DFT results

compound; symmetry; system; method; result
CrBePbF6; #1; -; HSE06; magnitude of the largest Cr magnetic moment within atomic spheres 3.08 μB
PdY2BaSe4; #63; -; r2SCAN+rVV10; calculated VBM–CBM gap 0.65 eV
CsTl2In3F12; R-3m; -; r2SCAN; "nearest-neighbour In–F distance 2.03 angstrom; nearest-neighbour Tl–F distance 2.51 angstrom; nearest-neighbour Cs–F distance 3.03 angstrom"
RhRu4V5; #123; 99Ru nuclear gamma resonance (NGR) spectrum; r2SCAN; average Mössbauer isomer shift (IS) referenced to ruthenium metal 0.07 mm/s